Computed values

| Formula | Case | Theory | Carbon-13 contact hyperfine coupling [MHz] | Axial component b of the carbon-13 hyperfine tensor (A∥ = a + 2b) [MHz] | Spin density integrated over the atom's Voronoi cell [electrons] |
|---|---|---|---|---|---|
| 4H-carborundum | Ti(Si)–As(Si), 4H polytype, charge 0, spin 1/2, on the hexagonal site of Si and the quasi-cubic site of Si, about Cs symmetry, nucleus: C with 3 Si at 1.89 to 1.91 Å and 1 As at 1.94 Å, 4.96 Å from the atom with the most spin | PBEsol on HSE06 geometries | 15.4 | 2.04 | 0.022 |